Computed values

With transition-state theory on rev-vdW-DF2//r²SCAN+rVV10, we obtain for the reaction O-H* + Hf(NMe2)4 → O-Hf(NMe2)3* + HNMe2 (Hf(NMe2)4 = tetrakis(dimethylamido)hafnium) at a full inhibitor layer of butylphosphonic acid (bound by BuPO3H2 + OH* → PC4H10O3* + H2O; 3.4 per nm²) on amorphous SiO₂ with 4.1 OH/nm² (1.45 nm² periodic slab, gas held at 10 Pa) (remark: not checked against measurements; from a constrained structure, not a true saddle; one patch of a glass that a learned potential made; the slab has a lower form; with estimated vibrations) a log10 of the rate constant of the reaction from the adsorbed state in s⁻¹ (250 °C) of -36.9.
Calculations on the reaction N-H* + Mo(MeCp)(CO)2(NO) → N-Mo(CO)2(NO)* + MeCpH (Mo(MeCp)(CO)2(NO) = dicarbonyl(methylcyclopentadienyl)(nitrosyl)molybdenum) at a full inhibitor layer of acetylacetone (enol) (bound by Hacac + NH2* → C5H7O2* + NH3; 3.4 per nm²), less one molecule per cell, on amorphous Si₃N₄ with 4.3 NH₂ and 4.3 NH per 100 Å² of surface (1.16 nm² periodic slab, gas held at 10 Pa) with transition-state theory on rev-vdW-DF2//r²SCAN+rVV10 (remark: not checked against measurements; an unconfirmed saddle; its edge-sharing tetrahedra may be unusually reactive; one patch of a glass that a learned potential made; the slab has a lower form; with estimated vibrations) yield a log10 of the rate constant of the reaction from the adsorbed state in s⁻¹ (250 °C) of -12.6.
With transition-state theory on optB88-vdW//r²SCAN+rVV10, we obtain for the reaction O-H* + HfCl4 → O-HfCl3* + HCl at a full inhibitor layer of butylamine (bound by BuNH2 + OH* → C4H10N* + H2O; 4.2 per nm²) on amorphous HfO2 with 6.7 OH per nm² (1.19 nm² cell, gas at 10 Pa) (remark: not checked against measurements; from a constrained structure, not a true saddle; one patch of a glass that a learned potential made; the top may be a constrained point on the way into the layer; with estimated vibrations) a log10 of the rate constant of the reaction from the adsorbed state in s⁻¹ (250 °C) of 8.9.
With transition-state theory on rev-vdW-DF2//r²SCAN+rVV10, we obtain for the reaction [C2H3O2]* + WF6 → F* + [C2H3O2]WF5* at a full inhibitor layer of acetic acid (bound by AcOH + OH* → C2H3O2* + H2O; 5.4 per nm²), less one molecule per cell, on amorphous Al₂O₃ with 7.2 OH/nm² (1.11 nm² periodic slab, gas held at 10 Pa) (remark: not checked against measurements; one patch of a glass that a learned potential made; the reference layer relaxed to a lower form; the slab has a lower form; with estimated vibrations) a log10 of the rate constant of the reaction from the adsorbed state in s⁻¹ (400 °C) of 5.5.